Simulation summary

Task: estimate the r2SCAN result for P diffusion along the Rh Σ5(001) twist GB (fcc) (remark: this method missed its lab check).
Answer: migration barrier of the pair of substitutional P and a vacancy on Rh sites (along [310]) 0.88 eV, migration barrier of the pair of substitutional P and a vacancy on Rh sites (along [-130]) 0.88 eV and migration barrier of the P interstitial or interstitialcy (along [310]) 1.12 eV